Relaxed structures from a DFT study of Al substituting for Si at the coherent interface of C54 TiSi2(001) with O-terminated α-quartz SiO2(0001)

They can include metastable forms and reference structures, such as a clean host or a free molecule. Learned potentials proposed many of the starting structures, and made any amorphous part.

A periodic cell (AlO36Si52Ti19), relaxed in r2SCAN with the first 18 atoms held:
108
Lattice="7.1153 4.1324 0 -7.1577 4.1324 0 -1.769 0.4366 24.2586" pbc="T T T"
Si -3.811 5.605 0.044
Si -1.422 1.471 0.061
Si 0.935 5.606 0.055
Si -5.928 4.084 0.247
Si -1.172 4.086 0.249
Si 3.59 4.079 0.243
Si -2.284 0.858 21.632
Si -4.676 4.954 21.62
Si 0.068 4.98 21.626
O -5.15 3.595 22.317
O -0.385 3.609 22.315
O -2.787 7.751 22.315
O -2.396 1.996 22.814
O -4.781 6.104 22.794
O -0.05 6.122 22.802
Ti -5.499 3.092 24.097
Ti -0.74 3.095 24.093
Ti -3.137 7.232 24.092
Ti -0.167 0.687 2.197
Si -2.561 2.085 2.247
Si 2.198 2.077 2.242
Ti -2.568 4.818 2.198
Ti 2.191 4.816 2.191
Si -0.202 6.215 2.247
Si -4.94 3.393 2.275
Si -0.183 3.392 2.278
Si 4.574 3.387 2.276
Si -0.131 2.071 4.388
Si -2.586 3.425 4.374
Si 2.176 3.422 4.362
Ti -4.937 4.817 4.386
Ti -0.178 4.816 4.39
Ti 4.579 4.817 4.382
Si -2.528 6.195 4.39
Si 2.231 6.198 4.375
Si -0.233 7.561 4.364
Si 0.995 1.363 6.513
Ti -1.358 2.745 6.529
Ti 3.395 2.759 6.521
Si 1.054 4.135 6.506
Si -3.708 4.169 6.509
Si 5.807 4.161 6.506
Si -1.396 5.478 6.515
Si 3.352 5.494 6.498
Ti 1.003 6.886 6.496
Ti -3.666 2.752 8.617
Si -6.112 4.141 8.622
Si 1.02 5.498 8.6
Ti -1.375 6.887 8.616
Si -1.348 1.351 8.693
Ti 1.023 2.745 8.67
Si -1.329 4.145 8.677
Si 3.42 4.171 8.654
Si -3.774 5.52 8.666
Si -4.935 3.383 10.622
Si 4.585 3.482 10.702
Si -0.1 6.11 10.654
Si -2.571 1.916 10.841
Si 2.169 1.984 10.835
Si -0.133 3.554 10.786
Ti -2.601 4.813 10.788
Ti -0.077 0.613 10.912
Ti 2.174 4.857 10.893
Si -1.514 3.058 12.53
Al 3.252 3.081 12.689
Ti -5.033 4.366 12.787
O -7.002 4.614 12.946
O 2.377 4.598 12.993
O -2.5 4.389 13.099
O -5.026 2.889 13.947
O -0.79 2.652 13.963
O -3.001 6.764 14.062
Si -0.042 1.269 14.357
Si 2.449 5.531 14.352
Si -2.374 5.363 14.468
O -5.636 5.539 14.87
O -0.862 5.481 14.949
O 3.954 5.465 14.93
O 1.541 4.85 15.514
O -0.816 0.527 15.551
O -3.277 4.689 15.628
Si 4.821 4.93 16.175
Si -4.766 4.988 16.178
Si 0.078 4.981 16.17
O -5.358 3.631 16.771
O -0.425 3.57 16.757
O 4.273 3.566 16.808
O -2.269 1.882 17.367
O 0.012 6.011 17.409
O -4.795 6.077 17.357
Si -1.356 3.056 17.985
Si 3.33 3.061 18.018
Si 0.912 7.195 18.027
O -2.32 4.199 18.584
O 2.399 4.224 18.619
O -7.164 4.186 18.657
O -0.409 2.55 19.187
O -5.192 2.561 19.177
O -2.891 6.637 19.2
Si -7.055 5.299 19.832
Si -2.299 5.268 19.806
Si 2.461 5.314 19.819
O -3.144 1.348 20.348
O -5.537 5.448 20.338
O -0.798 5.471 20.345
O -3.169 4.788 21.072
O -7.923 4.871 21.113
O 1.582 4.86 21.085

A periodic cell (AlO36Si52Ti19), relaxed in r2SCAN with the first 18 atoms held:
108
Lattice="7.1153 4.1324 0 -7.1577 4.1324 0 -1.769 0.4366 24.2586" pbc="T T T"
Si -3.811 5.605 0.044
Si -1.422 1.471 0.061
Si 0.935 5.606 0.055
Si -5.928 4.084 0.247
Si -1.172 4.086 0.249
Si 3.59 4.079 0.243
Si -2.284 0.858 21.632
Si -4.676 4.954 21.62
Si 0.068 4.98 21.626
O -5.15 3.595 22.317
O -0.385 3.609 22.315
O -2.787 7.751 22.315
O -2.396 1.996 22.814
O -4.781 6.104 22.794
O -0.05 6.122 22.802
Ti -5.499 3.092 24.097
Ti -0.74 3.095 24.093
Ti -3.137 7.232 24.092
Ti -0.183 0.662 2.196
Si 2.184 2.056 2.245
Ti -2.584 4.795 2.198
Ti 2.176 4.793 2.19
Si -0.218 6.191 2.248
Si -2.576 2.061 2.25
Si -4.956 3.368 2.274
Si -0.198 3.367 2.278
Si 4.557 3.364 2.276
Si -0.156 2.042 4.389
Si -2.613 3.396 4.372
Si 2.15 3.396 4.361
Ti -4.964 4.79 4.386
Ti -0.21 4.79 4.389
Ti 4.553 4.787 4.385
Si -2.552 6.169 4.399
Si 2.201 6.169 4.377
Si -0.265 7.532 4.366
Si 0.961 1.307 6.507
Ti -1.397 2.703 6.529
Ti 3.357 2.719 6.527
Si -3.746 4.128 6.511
Si 1.01 4.097 6.5
Si 5.77 4.116 6.525
Si -1.43 5.436 6.527
Si 3.318 5.445 6.497
Ti 0.967 6.847 6.503
Ti -3.76 2.696 8.594
Ti 0.953 2.704 8.627
Si 0.942 5.434 8.602
Ti -1.445 6.83 8.648
Si -1.414 1.297 8.692
Si -6.167 4.085 8.653
Si -1.429 4.063 8.705
Si 3.368 4.136 8.688
Si -3.836 5.457 8.65
Si -4.977 3.296 10.668
Si -0.132 6.057 10.668
Si 2.104 1.978 10.756
Si -0.234 3.45 10.778
Si 4.49 3.411 10.773
Ti -2.667 4.817 10.828
Al -2.64 1.858 10.88
Ti 2.058 4.686 10.9
Ti -7.247 4.685 10.956
Si -1.586 3.055 12.631
Si 3.172 2.892 12.669
Ti -4.963 4.497 12.771
O 2.436 4.439 13.008
O -6.961 4.662 12.962
O -2.451 4.479 13.13
O -4.956 2.854 13.8
O -0.735 2.712 14.009
O -2.912 6.929 13.959
Si 2.483 5.519 14.3
Si -0.025 1.299 14.38
Si -2.347 5.5 14.453
O 3.963 5.498 14.936
O -5.65 5.562 14.942
O -0.85 5.61 14.971
O -0.82 0.534 15.548
O 1.538 4.88 15.46
O -3.264 4.847 15.608
Si -4.748 5.037 16.212
Si 0.097 5.035 16.155
Si 4.826 4.955 16.176
O -0.427 3.63 16.743
O -5.268 3.642 16.79
O 4.264 3.592 16.808
O -2.249 1.913 17.363
O 0.07 6.043 17.412
O -4.793 6.103 17.412
Si -1.343 3.097 17.974
Si 3.338 3.098 18.037
Si 0.958 7.231 18.031
O -7.131 4.23 18.627
O -2.316 4.235 18.573
O 2.407 4.269 18.62
O -5.184 2.601 19.216
O -0.4 2.584 19.179
O -2.875 6.676 19.217
Si -7.051 5.327 19.821
Si -2.297 5.291 19.806
Si 2.462 5.343 19.833
O -5.54 5.468 20.349
O -0.796 5.479 20.349
O -3.144 1.366 20.358
O -3.171 4.795 21.063
O -7.93 4.877 21.09
O 1.583 4.864 21.091

A periodic cell (AlO36Si52Ti19), relaxed in r2SCAN with the first 18 atoms held:
108
Lattice="7.1153 4.1324 0 -7.1577 4.1324 0 -1.769 0.4366 24.2586" pbc="T T T"
Si -3.811 5.605 0.044
Si -1.422 1.471 0.061
Si 0.935 5.606 0.055
Si -5.928 4.084 0.247
Si -1.172 4.086 0.249
Si 3.59 4.079 0.243
Si -2.284 0.858 21.632
Si -4.676 4.954 21.62
Si 0.068 4.98 21.626
O -5.15 3.595 22.317
O -0.385 3.609 22.315
O -2.787 7.751 22.315
O -2.396 1.996 22.814
O -4.781 6.104 22.794
O -0.05 6.122 22.802
Ti -5.499 3.092 24.097
Ti -0.74 3.095 24.093
Ti -3.137 7.232 24.092
Ti -0.167 0.689 2.198
Si -2.56 2.087 2.247
Si 2.2 2.081 2.244
Ti -2.567 4.819 2.198
Ti 2.193 4.818 2.193
Si -0.203 6.215 2.245
Si -4.939 3.395 2.277
Si -0.182 3.392 2.279
Si 4.574 3.388 2.276
Si -0.13 2.075 4.394
Si -2.583 3.424 4.375
Si 2.172 3.425 4.367
Ti -4.938 4.819 4.39
Ti -0.175 4.817 4.388
Ti 4.579 4.819 4.38
Si -2.526 6.196 4.39
Si 2.236 6.198 4.381
Si -0.233 7.563 4.364
Si 1.003 1.37 6.524
Ti -1.358 2.753 6.54
Ti 3.404 2.756 6.521
Si 1.057 4.15 6.519
Si -3.707 4.165 6.515
Si 5.809 4.165 6.501
Si -1.391 5.478 6.514
Si 3.352 5.484 6.509
Ti 1.001 6.89 6.498
Ti -3.675 2.746 8.631
Si -6.143 4.132 8.649
Si 1.011 5.505 8.609
Ti -1.379 6.892 8.6
Si -1.355 1.346 8.683
Ti 1.024 2.754 8.679
Si 3.454 4.146 8.661
Si -1.328 4.173 8.706
Si -3.772 5.499 8.652
Si -5.006 3.313 10.627
Si -2.579 1.888 10.826
Si 2.169 1.972 10.813
Si 4.683 3.411 10.775
Si -0.158 3.541 10.818
Ti -2.694 4.702 10.805
Ti 2.226 4.731 10.822
Al -0.149 6.094 10.795
Ti -0.087 0.732 10.92
Si -1.56 3.024 12.534
Si 3.282 2.983 12.554
Ti -5.018 4.378 12.767
O -6.998 4.629 12.948
O 2.496 4.445 12.99
O -2.572 4.348 13.123
O -5.031 2.799 13.834
O -0.831 2.644 13.975
O -3.072 6.765 13.962
Si 2.458 5.466 14.31
Si -0.062 1.268 14.361
Si -2.424 5.366 14.441
O -5.669 5.539 14.897
O -0.918 5.528 14.925
O 3.926 5.464 14.964
O 1.482 4.81 15.431
O -0.841 0.504 15.542
O -3.308 4.745 15.633
Si 0.041 4.985 16.124
Si 4.809 4.914 16.188
Si -4.8 5 16.196
O -0.477 3.581 16.72
O 4.247 3.541 16.794
O -5.355 3.618 16.762
O -2.266 1.855 17.386
O 0.016 6.003 17.375
O -4.828 6.072 17.39
Si -1.361 3.052 17.977
Si 3.319 3.051 18.025
Si 0.908 7.182 18.015
O -7.165 4.176 18.646
O -2.326 4.185 18.59
O 2.402 4.225 18.621
O -0.386 2.549 19.158
O -5.201 2.553 19.17
O -2.887 6.63 19.195
Si -7.052 5.295 19.818
Si -2.299 5.261 19.807
Si 2.46 5.315 19.821
O -3.147 1.353 20.35
O -5.536 5.44 20.333
O -0.796 5.465 20.34
O -3.168 4.789 21.075
O -7.927 4.878 21.098
O 1.582 4.859 21.087

A periodic cell (AlO36Si52Ti19), relaxed in r2SCAN with the first 18 atoms held:
108
Lattice="7.1153 4.1324 0 -7.1577 4.1324 0 -1.769 0.4366 24.2586" pbc="T T T"
Si -3.811 5.605 0.044
Si -1.422 1.471 0.061
Si 0.935 5.606 0.055
Si -5.928 4.084 0.247
Si -1.172 4.086 0.249
Si 3.59 4.079 0.243
Si -2.284 0.858 21.632
Si -4.676 4.954 21.62
Si 0.068 4.98 21.626
O -5.15 3.595 22.317
O -0.385 3.609 22.315
O -2.787 7.751 22.315
O -2.396 1.996 22.814
O -4.781 6.104 22.794
O -0.05 6.122 22.802
Ti -5.499 3.092 24.097
Ti -0.74 3.095 24.093
Ti -3.137 7.232 24.092
Ti -0.176 0.665 2.196
Si -2.566 2.064 2.25
Si 2.191 2.055 2.241
Ti -2.576 4.796 2.196
Ti 2.182 4.797 2.19
Si -0.21 6.194 2.247
Si -4.948 3.372 2.275
Si -0.192 3.366 2.275
Si 4.566 3.369 2.275
Si -0.133 2.044 4.389
Si -2.589 3.398 4.375
Si 2.166 3.397 4.357
Ti -4.94 4.792 4.388
Ti -0.179 4.786 4.383
Ti 4.575 4.793 4.387
Si -2.529 6.165 4.382
Si 2.226 6.172 4.379
Si -0.234 7.534 4.364
Si 0.993 1.322 6.519
Ti -1.372 2.693 6.533
Ti 3.392 2.719 6.498
Si -3.723 4.121 6.514
Si 1.047 4.094 6.502
Si 5.8 4.123 6.508
Si -1.401 5.434 6.501
Si 3.339 5.449 6.514
Ti 0.992 6.843 6.506
Ti -3.67 2.708 8.644
Si -6.099 4.103 8.645
Si 3.421 4.108 8.641
Si 1.017 5.446 8.616
Si -3.717 5.496 8.627
Ti -1.338 6.831 8.583
Si -1.367 1.275 8.736
Ti 1.017 2.707 8.668
Si -1.328 4.102 8.658
Si -4.982 3.292 10.669
Si -4.884 6.096 10.743
Si -0.114 6.095 10.689
Al 4.582 3.41 10.776
Si -0.169 3.541 10.781
Ti -2.644 4.677 10.76
Ti -0.014 0.672 10.931
Si -2.591 1.859 10.896
Ti 2.176 4.74 10.869
Si -1.541 3.072 12.545
Si 2.94 2.915 12.776
Ti -4.967 4.475 12.764
O -6.944 4.701 12.956
O -2.515 4.441 13.076
O 2.3 4.465 13.075
O -5.028 2.882 13.84
O -2.904 6.934 13.821
O -0.853 2.678 13.99
Si -0.08 1.302 14.379
Si -2.405 5.492 14.379
Si 2.401 5.551 14.35
O -0.921 5.587 14.94
O 3.89 5.502 14.954
O -5.765 5.648 15.042
O -0.898 0.489 15.499
O -3.359 4.889 15.53
O 1.471 4.913 15.515
Si 4.775 4.936 16.169
Si -4.811 5.047 16.222
Si 0.008 5.048 16.16
O -0.498 3.634 16.736
O -5.307 3.628 16.771
O 4.204 3.568 16.784
O -2.266 1.875 17.372
O -0.022 6.067 17.407
O -4.795 6.053 17.471
Si -1.378 3.076 17.981
Si 0.922 7.221 18.02
Si 3.327 3.076 18.051
O -7.14 4.234 18.628
O -2.349 4.212 18.585
O 2.398 4.244 18.638
O -5.209 2.575 19.188
O -0.409 2.582 19.172
O -2.851 6.677 19.212
Si -7.053 5.33 19.821
Si -2.297 5.284 19.806
Si 2.457 5.336 19.833
O -5.541 5.468 20.349
O -0.792 5.463 20.34
O -3.149 1.369 20.358
O -3.17 4.802 21.069
O -7.93 4.879 21.09
O 1.586 4.869 21.1

A periodic cell (AlO36Si52Ti19), relaxed in r2SCAN with the first 18 atoms held:
108
Lattice="7.1153 4.1324 0 -7.1577 4.1324 0 -1.769 0.4366 24.2586" pbc="T T T"
Si -3.811 5.605 0.044
Si -1.422 1.471 0.061
Si 0.935 5.606 0.055
Si -5.928 4.084 0.247
Si -1.172 4.086 0.249
Si 3.59 4.079 0.243
Si -2.284 0.858 21.632
Si -4.676 4.954 21.62
Si 0.068 4.98 21.626
O -5.15 3.595 22.317
O -0.385 3.609 22.315
O -2.787 7.751 22.315
O -2.396 1.996 22.814
O -4.781 6.104 22.794
O -0.05 6.122 22.802
Ti -5.499 3.092 24.097
Ti -0.74 3.095 24.093
Ti -3.137 7.232 24.092
Ti -0.18 0.668 2.197
Si -2.574 2.071 2.249
Si 2.185 2.061 2.245
Ti -2.582 4.804 2.194
Ti 2.179 4.802 2.192
Si -0.215 6.201 2.25
Si -4.957 3.377 2.281
Si -0.195 3.374 2.276
Si 4.56 3.373 2.277
Si -0.153 2.048 4.381
Si -2.618 3.413 4.364
Si 2.151 3.407 4.364
Ti -4.97 4.801 4.395
Ti -0.21 4.798 4.386
Ti 4.553 4.799 4.385
Si -2.556 6.179 4.392
Si 2.203 6.174 4.389
Si -0.267 7.542 4.379
Si 0.934 1.329 6.536
Ti -1.393 2.738 6.484
Ti 3.356 2.728 6.524
Si -3.74 4.146 6.517
Si 1.019 4.124 6.493
Si 5.771 4.126 6.523
Si -1.426 5.455 6.517
Si 3.359 5.481 6.525
Ti 0.979 6.87 6.515
Ti -3.754 2.739 8.644
Ti 1.032 2.759 8.636
Si 0.964 5.462 8.612
Al -1.369 1.344 8.748
Si -6.186 4.128 8.678
Si -1.382 4.074 8.66
Si 3.381 4.142 8.654
Si -3.817 5.477 8.658
Ti -1.416 6.809 8.654
Si -5.005 3.326 10.687
Si 4.531 3.466 10.744
Si -0.096 6.056 10.7
Si 2.118 1.972 10.784
Si -0.196 3.455 10.759
Ti -2.637 4.786 10.794
Si -2.646 1.87 10.919
Ti 2.144 4.73 10.876
Ti -7.243 4.69 11.045
Si 3.22 2.907 12.641
Si -1.539 3.028 12.562
Ti -4.922 4.477 12.792
O 2.458 4.417 13.016
O -6.936 4.615 13.013
O -2.472 4.412 13.098
O -4.929 2.833 13.81
O -2.877 6.884 13.932
O -0.781 2.66 13.986
Si 2.501 5.494 14.305
Si -0.018 1.288 14.404
Si -2.339 5.444 14.421
O -0.839 5.544 14.932
O 3.983 5.46 14.935
O -5.643 5.592 14.956
O 1.552 4.865 15.468
O -0.799 0.529 15.584
O -3.264 4.823 15.588
Si 0.102 5.015 16.144
Si 4.837 4.942 16.191
Si -4.739 5.034 16.211
O -0.421 3.614 16.743
O -5.272 3.64 16.779
O 4.276 3.579 16.819
O -2.258 1.911 17.367
O 0.057 6.045 17.383
O -4.771 6.084 17.423
Si -1.344 3.091 17.976
Si 3.347 3.089 18.047
Si 0.951 7.224 18.016
O -7.133 4.222 18.624
O -2.312 4.236 18.57
O 2.408 4.257 18.622
O -5.191 2.588 19.199
O -0.401 2.576 19.179
O -2.869 6.677 19.231
Si -7.051 5.318 19.819
Si -2.295 5.287 19.809
Si 2.461 5.338 19.83
O -5.54 5.462 20.346
O -0.792 5.475 20.346
O -3.146 1.367 20.357
O -3.171 4.79 21.064
O -7.931 4.872 21.088
O 1.583 4.864 21.09

A periodic cell (AlO36Si52Ti19), relaxed in r2SCAN with the first 18 atoms held:
108
Lattice="7.1153 4.1324 0 -7.1577 4.1324 0 -1.769 0.4366 24.2586" pbc="T T T"
Si -3.811 5.605 0.044
Si -1.422 1.471 0.061
Si 0.935 5.606 0.055
Si -5.928 4.084 0.247
Si -1.172 4.086 0.249
Si 3.59 4.079 0.243
Si -2.284 0.858 21.632
Si -4.676 4.954 21.62
Si 0.068 4.98 21.626
O -5.15 3.595 22.317
O -0.385 3.609 22.315
O -2.787 7.751 22.315
O -2.396 1.996 22.814
O -4.781 6.104 22.794
O -0.05 6.122 22.802
Ti -5.499 3.092 24.097
Ti -0.74 3.095 24.093
Ti -3.137 7.232 24.092
Ti -0.182 0.649 2.194
Si 2.187 2.042 2.248
Ti -2.585 4.783 2.196
Ti 2.175 4.782 2.192
Si -0.215 6.179 2.249
Si -2.575 2.046 2.251
Si -4.958 3.355 2.275
Si -0.198 3.355 2.278
Si 4.559 3.356 2.276
Si -0.14 2.019 4.383
Si -2.601 3.381 4.373
Si 2.169 3.38 4.363
Ti -4.943 4.767 4.392
Ti -0.197 4.777 4.391
Ti 4.569 4.773 4.392
Si -2.543 6.158 4.396
Si 2.222 6.15 4.383
Si -0.251 7.516 4.368
Si 0.976 1.27 6.502
Ti -1.377 2.68 6.513
Ti 3.37 2.683 6.532
Si -3.725 4.086 6.537
Si 1.026 4.083 6.487
Si 5.788 4.083 6.53
Si -1.427 5.429 6.524
Si 3.335 5.431 6.52
Ti 0.981 6.819 6.503
Ti 0.996 2.68 8.586
Si 0.977 5.411 8.611
Si -1.382 1.278 8.68
Ti -3.702 2.657 8.679
Si -6.116 4.058 8.654
Si -1.359 4.076 8.661
Si 3.403 4.093 8.669
Si -3.762 5.422 8.679
Ti -1.395 6.813 8.684
Si 2.116 1.989 10.717
Si -4.978 3.323 10.695
Si -0.282 3.304 10.689
Si -0.083 5.983 10.698
Si 4.54 3.472 10.779
Ti 2.128 4.691 10.843
Ti -7.245 4.711 10.921
Ti -2.605 4.732 10.89
Si -2.459 1.956 10.963
Si 3.206 2.91 12.629
Ti -4.928 4.652 12.729
O 2.366 4.398 13.022
O -6.937 4.638 12.956
O -2.649 4.549 13.165
Al -2.533 2.739 13.35
O -4.488 2.824 13.706
O -2.897 7.023 13.965
O -0.917 2.612 14.059
Si 2.492 5.45 14.276
Si -0.06 1.298 14.351
Si -2.387 5.574 14.439
O 4.033 5.436 14.858
O -5.662 5.575 14.91
O -0.866 5.607 14.923
O -7.93 4.571 15.542
O 1.536 5.014 15.478
O -3.263 4.933 15.647
Si 0.06 5.088 16.141
Si 4.895 4.909 16.165
Si -4.773 5.083 16.203
O -0.397 3.671 16.744
O 4.23 3.605 16.798
O -5.266 3.669 16.769
O -2.211 1.93 17.286
O -4.848 6.142 17.407
O 0.028 6.103 17.386
Si -6.159 3.127 18.013
Si -1.327 3.111 17.953
Si 3.314 3.106 18.041
O -2.319 4.229 18.555
O -7.129 4.257 18.613
O 2.403 4.289 18.62
O -5.187 2.613 19.19
O -0.402 2.592 19.166
O -2.882 6.666 19.194
Si -7.05 5.341 19.821
Si -2.299 5.284 19.795
Si 2.461 5.364 19.833
O -5.54 5.477 20.347
O -0.799 5.471 20.34
O -3.143 1.375 20.353
O -3.177 4.79 21.047
O -7.933 4.879 21.078
O 1.581 4.879 21.084

A periodic cell (AlO36Si52Ti19), relaxed in r2SCAN with the first 18 atoms held:
108
Lattice="7.1153 4.1324 0 -7.1577 4.1324 0 -1.769 0.4366 24.2586" pbc="T T T"
Si -3.811 5.605 0.044
Si -1.422 1.471 0.061
Si 0.935 5.606 0.055
Si -5.928 4.084 0.247
Si -1.172 4.086 0.249
Si 3.59 4.079 0.243
Si -2.284 0.858 21.632
Si -4.676 4.954 21.62
Si 0.068 4.98 21.626
O -5.15 3.595 22.317
O -0.385 3.609 22.315
O -2.787 7.751 22.315
O -2.396 1.996 22.814
O -4.781 6.104 22.794
O -0.05 6.122 22.802
Ti -5.499 3.092 24.097
Ti -0.74 3.095 24.093
Ti -3.137 7.232 24.092
Ti -0.18 0.667 2.196
Si 2.188 2.06 2.245
Ti -2.58 4.799 2.198
Ti 2.179 4.798 2.192
Si -0.213 6.194 2.248
Si -2.572 2.065 2.251
Si -4.952 3.372 2.275
Si -0.195 3.372 2.279
Si 4.561 3.37 2.276
Si -0.15 2.046 4.386
Si -2.603 3.402 4.374
Si 2.159 3.401 4.361
Ti -4.954 4.793 4.387
Ti -0.201 4.797 4.39
Ti 4.561 4.793 4.388
Si -2.545 6.175 4.396
Si 2.211 6.174 4.378
Si -0.256 7.538 4.367
Si 0.971 1.313 6.503
Ti -1.383 2.71 6.53
Ti 3.366 2.72 6.523
Si -3.733 4.135 6.514
Si 1.021 4.11 6.493
Si 5.785 4.117 6.522
Si -1.424 5.455 6.526
Si 3.331 5.46 6.504
Ti 0.978 6.859 6.501
Ti -3.72 2.71 8.621
Ti 0.99 2.713 8.608
Si -6.15 4.108 8.65
Si 0.966 5.455 8.602
Si -1.386 1.312 8.694
Si -1.369 4.1 8.683
Si 3.388 4.128 8.66
Si -3.8 5.466 8.66
Ti -1.412 6.846 8.671
Si -4.984 3.344 10.659
Si -0.182 3.42 10.734
Si -0.088 6.056 10.685
Si -2.591 1.923 10.809
Si 2.132 2.001 10.769
Si 4.52 3.462 10.773
Ti -2.648 4.75 10.819
Ti 2.141 4.76 10.882
Ti -0.09 0.619 10.96
Si 3.218 2.956 12.659
Al -1.594 3.052 12.721
Ti -4.928 4.504 12.771
O 2.449 4.463 13
O -6.943 4.673 12.962
O -2.594 4.504 13.13
O -4.941 2.859 13.796
O -2.948 6.93 13.998
O -0.666 2.692 14.115
Si 2.498 5.529 14.304
Si 0.017 1.281 14.411
Si -2.37 5.491 14.454
O -5.589 5.497 14.937
O 3.996 5.497 14.907
O -0.844 5.569 14.906
O 1.554 4.899 15.463
O -7.948 4.61 15.555
O -3.211 4.845 15.67
Si 0.093 5.041 16.126
Si 4.855 4.947 16.16
Si -4.711 5.014 16.237
O -5.228 3.623 16.818
O -0.402 3.649 16.762
O 4.252 3.606 16.801
O -2.223 1.916 17.337
O -4.793 6.1 17.416
O 0.041 6.076 17.363
Si -1.333 3.101 17.97
Si 3.339 3.099 18.034
Si 0.948 7.224 18.026
O -7.131 4.234 18.62
O -2.319 4.224 18.577
O 2.404 4.261 18.628
O -5.22 2.58 19.226
O -0.401 2.584 19.183
O -2.867 6.675 19.208
Si -7.052 5.325 19.818
Si -2.296 5.289 19.802
Si 2.455 5.334 19.839
O -5.541 5.465 20.349
O -0.793 5.475 20.346
O -3.15 1.368 20.361
O -3.17 4.801 21.064
O -7.931 4.873 21.088
O 1.586 4.853 21.103

A slab (AlO36Si52Ti19, net moment 0.9 μB), relaxed in r2SCAN with the first 18 atoms held:
108
Lattice="7.1153 4.1324 0 -7.1577 4.1324 0 0 0 37.04" pbc="T T F"
Si -4.676 4.954 15.169
Si 0.068 4.98 15.175
Si 4.831 4.99 15.181
O -5.15 3.595 15.866
O -0.385 3.609 15.864
O 4.371 3.619 15.863
O 2.377 1.972 16.343
O -2.396 1.996 16.363
O -0.05 6.122 16.351
Ti -0.74 3.095 17.642
Ti 4.021 3.1 17.641
Ti 1.616 7.224 17.646
Si -3.191 1.908 17.869
Si 1.578 1.91 17.852
Si -0.834 6.043 17.862
Si -0.539 0.388 18.054
Si -2.941 4.523 18.057
Si 1.821 4.516 18.051
O -0.458 1.627 6.484
O -2.863 5.766 6.489
O 1.908 5.769 6.484
O -0.681 2.888 7.467
O 4.08 2.895 7.473
O 1.686 7.028 7.47
Si -0.055 1.504 8.044
Si -2.456 5.64 8.048
Si 2.308 5.641 8.045
O 1.453 1.465 8.556
O -0.947 5.593 8.555
O 3.814 5.596 8.561
O -0.905 0.632 9.105
O -3.308 4.773 9.111
O 1.453 4.772 9.102
Si -4.786 4.984 9.724
Si -0.023 4.98 9.719
Si 4.735 4.978 9.724
O -5.323 3.572 10.291
O -0.554 3.564 10.283
O 4.198 3.567 10.292
O -2.349 1.848 10.995
O 2.395 1.857 10.994
O 0.001 5.982 10.991
Si -1.418 3.038 11.549
Si 3.329 3.041 11.556
Si 0.927 7.173 11.554
O 0.027 0.052 12.186
O -2.356 4.189 12.172
O 2.397 4.193 12.188
O -0.422 2.545 12.724
O 4.319 2.538 12.731
O 1.923 6.679 12.727
Si 0.103 1.162 13.36
Si -2.298 5.289 13.354
Si 2.457 5.301 13.364
O 1.61 1.321 13.904
O -0.797 5.472 13.904
O 3.959 5.484 13.915
O -0.771 0.734 14.65
O -3.164 4.828 14.637
O 1.583 4.858 14.648
Ti -4.343 5.245 20.007
Ti 0.415 5.243 20.006
Ti 5.174 5.245 20.008
Si -4.335 2.51 20.061
Si 0.426 2.509 20.057
Si -1.962 3.816 20.087
Si 2.794 3.819 20.089
Si -1.979 6.642 20.06
Si 0.396 7.951 20.086
Ti 0.44 1.106 22.203
Si -1.91 2.487 22.202
Si 2.845 2.489 22.203
Si -4.375 3.85 22.182
Si 0.388 3.849 22.18
Si 5.145 3.854 22.178
Ti -1.965 5.241 22.203
Ti 2.792 5.246 22.204
Si 0.45 6.621 22.203
Si -0.792 1.755 24.324
Ti -3.145 3.189 24.325
Ti 1.61 3.162 24.331
Si -5.496 4.557 24.348
Si -0.73 4.584 24.326
Si 4.015 4.571 24.319
Si -3.196 5.9 24.335
Ti -0.792 7.295 24.32
Si 1.563 5.914 24.352
Ti -0.806 3.181 26.422
Ti 4 3.177 26.436
Si 3.927 5.931 26.434
Si 1.629 1.774 26.486
Si 1.651 4.529 26.472
Si 6.403 4.507 26.469
Si -3.138 4.585 26.537
Si -0.817 5.902 26.478
Ti 1.598 7.302 26.541
Ti -1.904 1.243 28.504
Si 0.372 2.487 28.451
Si 2.878 3.877 28.6
Si -1.933 4.072 28.615
Ti 0.502 5.17 28.627
Si 2.83 6.471 28.634
Ti -4.453 5.186 28.718
Al -1.866 6.663 28.74
Si 0.333 7.963 28.737
Si -2.819 2.822 30.411
Si 1.576 3.085 30.37
Ti -0.337 1.396 30.527
